First-principles data

Compound & Space group & Case & Functional & Remark & Result \\
\hline
molybdenum & Im-3m & Hf diffusing by the vacancy mechanism, replacing molybdenum, with a molybdenum-site vacancy as its partner & PBEsol on r²SCAN geometries & the same calculation in r2SCAN missed its lab check on differences between solutes & diffusion activation energy at the equilibrium vacancy concentration 4.22 eV; extrinsic diffusion activation energy (fixed vacancy concentration) 1.24 eV \\
dimolybdenum nitride & I4₁/amd & Mn diffusing by the vacancy mechanism, substitutional on the Mo site, paired with a Mo vacancy, chemical potentials limited by the elemental phases or spontaneous vacancy formation, competing compounds neglected & DFT-r2SCAN & this method missed its lab check; the host's order may not be its lowest; the perfect host can distort, which makes this less sure; may not be converged with the cell's size; a lower path may be missing; diffusion in real samples may be far faster & activation energy of diffusion with equilibrium vacancies, Mo-rich 2.87 eV; activation energy of diffusion with equilibrium vacancies, N-rich 2.85 eV \\
titanium silicon carbide & P6₃/mmc & Cu diffusing by the vacancy mechanism, replacing silicon, with a silicon-site vacancy as its partner & optB86b-vdW on r²SCAN geometries & the same calculation in r2SCAN missed its lab check; diffusion in real samples may be far faster & diffusion activation energy at the equilibrium vacancy concentration, bulk Si reference 3.13 eV \\
molybdenum disilicide & I4/mmm & Na diffusing by the vacancy mechanism, substitutional on the Si site, paired with a Si vacancy, chemical potentials limited by the elemental phases or spontaneous vacancy formation, competing compounds neglected & optB86b-vdW on r²SCAN geometries & the same calculation in r2SCAN missed its lab check; may not be converged with the cell's size; diffusion in real samples may be far faster & activation energy of diffusion with equilibrium vacancies, Mo-rich 2.56 eV; activation energy of diffusion with equilibrium vacancies, Si-rich 3.25 eV \\
tungsten disilicide & I4/mmm & Pt diffusing by the vacancy mechanism, substitutional on the Si site, paired with a Si vacancy, chemical potentials limited by the elemental phases or spontaneous vacancy formation, competing compounds neglected & PBEsol on r²SCAN geometries & the same calculation in r2SCAN missed its lab check; may not be converged with the cell's size; diffusion in real samples may be far faster & activation energy of diffusion with equilibrium vacancies, W-rich 2.30 eV; activation energy of diffusion with equilibrium vacancies, Si-rich 2.97 eV \\
tungsten carbide & P-6m2 & Ru diffusing by the vacancy mechanism, substitutional on the W site, paired with a W vacancy, chemical potentials limited by the elemental phases or spontaneous vacancy formation, competing compounds neglected & RPBE on r²SCAN geometries & the same calculation in r2SCAN missed its lab check; diffusion in real samples may be far faster & activation energy of diffusion with equilibrium vacancies, W-rich 9.71 eV; activation energy of diffusion with equilibrium vacancies, C-rich 9.30 eV \\
tantalum carbide & Fm-3m & Li diffusing by the vacancy mechanism, substitutional on the Ta site, paired with a Ta vacancy, chemical potentials limited by the elemental phases or spontaneous vacancy formation, competing compounds neglected & PBEsol on r²SCAN geometries & the same calculation in r2SCAN missed its lab check; the lowest pair isn't fully relaxed; may not be converged with the cell's size; diffusion in real samples may be far faster & activation energy of diffusion with equilibrium vacancies, Ta-rich 8.33 eV; activation energy of diffusion with equilibrium vacancies, C-rich 7.91 eV \\
titanium aluminum nitride TiAlN₂ & I4₁/amd & Pt diffusing by the vacancy mechanism, ordered alloy, substitutional on the N site, paired with a N vacancy & optB86b-vdW on r²SCAN geometries & the same calculation in r2SCAN missed its lab check; diffusion in real samples may be far faster & activation energy of diffusion with equilibrium vacancies, referenced to N₂ 6.52 eV \\
ruthenium aluminide & Pm-3m & Ge diffusing by the vacancy mechanism, substitutional on the Al site, paired with an Al vacancy, chemical potentials limited by the elemental phases or spontaneous vacancy formation, competing compounds neglected & PBEsol on r²SCAN geometries & the same calculation in r2SCAN missed its lab check; a structure wasn't relaxed in its final electronic state; an upper bound; the vacancy wasn't relaxed in its final electronic state; diffusion in real samples may be far faster & activation energy of diffusion with equilibrium vacancies, Ru-rich 5.65 eV; activation energy of diffusion with equilibrium vacancies, Al-rich 6.90 eV \\
molybdenum monocarbide & P-6m2 & Co diffusing by the vacancy mechanism, substitutional on the Mo site, paired with a Mo vacancy, chemical potentials limited by the elemental phases or spontaneous vacancy formation, competing compounds neglected & RPBE on r²SCAN geometries & the same calculation in r2SCAN missed its lab check; diffusion in real samples may be far faster & activation energy of diffusion with equilibrium vacancies, Mo-rich 8.07 eV; activation energy of diffusion with equilibrium vacancies, C-rich 7.70 eV \\
diniobium nitride & P-31m & Al diffusing by the vacancy mechanism, substitutional on the Nb site, paired with a Nb vacancy, chemical potentials limited by the elemental phases or spontaneous vacancy formation, competing compounds neglected & optB86b-vdW on r²SCAN geometries & the same calculation in r2SCAN missed its lab check; diffusion in real samples may be far faster & activation energy of diffusion with equilibrium vacancies, Nb-rich 5.98 eV; activation energy of diffusion with equilibrium vacancies, N-rich 4.40 eV \\
Ru & P63/mmc & Hf migration by the vacancy mechanism, on Ru's site, paired with a vacancy of Ru & RPBE on r²SCAN geometries & the same calculation in r2SCAN missed its lab check on differences between solutes & diffusion activation energy at the equilibrium vacancy concentration 4.39 eV; extrinsic diffusion activation energy (fixed vacancy concentration) 1.74 eV \\